Cu3SiSe2S2 (C2)
functional: r²SCAN
minimum silicon–sulfur bond distance d_min: 2.16 angstrom
minimum copper–sulfur bond distance d_min: 2.26 angstrom
minimum silicon–selenium bond distance d_min: 2.30 angstrom

In2Au2Sr (P4/nmm)
functional: r²SCAN
minimum gold–indium bond distance d_min: 2.70 angstrom
minimum strontium–indium bond distance d_min: 3.59 angstrom

NiCo2YB (P4/mmm)
functional: r²SCAN
minimum cobalt–boron bond distance d_min: 1.99 angstrom
minimum nickel–boron bond distance d_min: 1.99 angstrom
minimum yttrium–cobalt bond distance d_min: 2.81 angstrom

MnKCs2I6 (P-3m1)
functional: r2SCAN+U+rVV10
minimum manganese–iodine bond distance d_min: 2.86 angstrom
minimum potassium–iodine bond distance d_min: 3.39 angstrom
minimum cesium–iodine bond distance d_min: 3.92 angstrom

ScK2Cs3F9 (P-3m1)
functional: r²SCAN
minimum scandium–fluorine bond distance d_min: 2.02 angstrom
minimum potassium–fluorine bond distance d_min: 2.51 angstrom
minimum cesium–fluorine bond distance d_min: 3.26 angstrom

CoPt (Pmma)
functional: r²SCAN
minimum cobalt–platinum bond distance d_min: 2.61 angstrom

Al2NiFe (P4/mmm)
functional: r²SCAN
minimum iron–aluminum bond distance d_min: 2.46 angstrom
minimum nickel–aluminum bond distance d_min: 2.51 angstrom

Ga3Zn3Ti2 (Pmmm)
functional: r²SCAN
closest Zn–Zn contact distance: 2.70 angstrom
minimum titanium–gallium bond distance d_min: 2.71 angstrom
minimum zinc–gallium bond distance d_min: 2.72 angstrom

CdMg2Cs3Cl9 (P-3m1)
functional: r2SCAN+rVV10
minimum magnesium–chlorine bond distance d_min: 2.51 angstrom
minimum cadmium–chlorine bond distance d_min: 2.62 angstrom
minimum cesium–chlorine bond distance d_min: 3.59 angstrom

RhY3 (Cmcm)
functional: r²SCAN
minimum yttrium–rhodium bond distance d_min: 2.85 angstrom

Ru4TaHf5 (P4/mmm)
functional: r²SCAN
minimum hafnium–ruthenium bond distance d_min: 2.78 angstrom
minimum hafnium–tantalum bond distance d_min: 2.97 angstrom

C4H3KO4 (Pbcm)
functional: r2SCAN+rVV10
minimum hydrogen–carbon bond distance d_min: 1.08 angstrom
minimum hydrogen–oxygen bond distance d_min: 1.20 angstrom
minimum carbon–oxygen bond distance d_min: 1.24 angstrom
minimum potassium–oxygen bond distance d_min: 2.77 angstrom

Ga2TlKI4 (P2/m)
functional: r2SCAN+rVV10
minimum gallium–iodine bond distance d_min: 3.29 angstrom
minimum potassium–iodine bond distance d_min: 3.46 angstrom
minimum thallium–iodine bond distance d_min: 3.47 angstrom

BiZn5 (P6/mmm)
functional: r²SCAN
closest Zn–Zn contact distance: 2.62 angstrom
minimum zinc–bismuth bond distance d_min: 3.12 angstrom

VAlCl6 (C2/c)
functional: r2SCAN+U+rVV10
minimum aluminum–chlorine bond distance d_min: 2.32 angstrom
minimum vanadium–chlorine bond distance d_min: 2.36 angstrom

LiCa2IrO6 (P21/c)
functional: r²SCAN
minimum iridium–oxygen bond distance d_min: 1.89 angstrom
minimum lithium–oxygen bond distance d_min: 2.03 angstrom
minimum calcium–oxygen bond distance d_min: 2.33 angstrom

Al2Ir2FeMnHf2 (P-4m2)
functional: r²SCAN
minimum iron–aluminum bond distance d_min: 2.68 angstrom
minimum hafnium–iron bond distance d_min: 2.68 angstrom
minimum hafnium–iridium bond distance d_min: 2.68 angstrom
minimum iridium–aluminum bond distance d_min: 2.68 angstrom
minimum hafnium–manganese bond distance d_min: 2.75 angstrom

C11H16N2O6Zn (P1)
functional: r2SCAN+rVV10
minimum zinc–oxygen bond distance d_min: 1.96 angstrom

AlAu4Ag4 (I4/mmm)
functional: r²SCAN
minimum gold–aluminum bond distance d_min: 2.78 angstrom
closest Ag–Ag contact distance: 2.83 angstrom

Zr3Se (P42/n)
functional: r²SCAN
minimum zirconium–selenium bond distance d_min: 2.74 angstrom

Al2V3C (P4132)
functional: r²SCAN
minimum vanadium–carbon bond distance d_min: 2.07 angstrom
closest Al–Al contact distance: 2.47 angstrom

PbK6Br8 (R-3)
functional: r2SCAN+rVV10
minimum lead–bromine bond distance d_min: 3.02 angstrom
minimum potassium–bromine bond distance d_min: 3.26 angstrom

MgCuRbF6 (Imma)
functional: r²SCAN
minimum copper–fluorine bond distance d_min: 1.87 angstrom
minimum magnesium–fluorine bond distance d_min: 1.93 angstrom
minimum rubidium–fluorine bond distance d_min: 2.92 angstrom

Ni8Zr (I4/mmm)
functional: r²SCAN
closest Ni–Ni contact distance: 2.42 angstrom
minimum zirconium–nickel bond distance d_min: 2.59 angstrom